Computed values

## amorphous InGaZnO4 with 6.9 OH per nm², band of the O-H stretch of weakly hydrogen-bonded OH bonded to Ga (one mode per cell) at the reacting site before the step O-H* + SiH3(NiPr2) → O-SiH3* + HNiPr2, 1.2 nm² cell
r2SCAN+rVV10 results
remark: one small patch, and a learned potential made the glass
mean length of the stretching bonds: 0.969 Å
Cartesian force constant between the bond's two atoms (along the bond): 47.1 eV/Å²
hydrogen-bond length from H to O: 2.21 Å

## α-cristobalite SiO2(101) with 4.9 single silanols per nm², band of the Y-O stretch of OH bonded to Y (one mode per cell) at the reacting site before the step Y-O-H* + HfCl4 → Y-O-HfCl3* + HCl (earlier: YCp3 binds at O-H and loses Cp as CpH, then H2O replaces the grafted group's Cp with OH, releasing CpH (twice)), 1.6 nm² cell
PBEsol results
remark: one OH had gained or lost an atom beforehand, which the equation doesn't show
mean length of the stretching bonds: 2.016 Å